DFT results

Q: What does r2SCAN meta-GGA give for half-Heusler LiMgSb?
A: The density is 3.48 g/cm3, the decomposition energy (negative if stable) is -85 meV per atom and the E_coh is 2.65 eV per atom.